Computed values

hydroxylated monoclinic HfO2(-111), with 2.3 terminal OH and 2.3 bridging OH per nm², C atom (in C4H12N2Sb; bonded to 3 H and N; 1.1 Å above the adsorbate-free surface's top heavy atom; one of 3 alike) of the adsorbed product of the step O-H* + Sb(NMe2)3 → O-Sb(NMe2)2* + HNMe2, coverage 0.76 per nm²
functional: r²SCAN on r²SCAN+rVV10 geometries
remark: the product may have lower forms
Bader charge of C (ground state): 0.27 e
range of the initial-state C 1s shifts over the like atoms (highest less lowest): 0.07 eV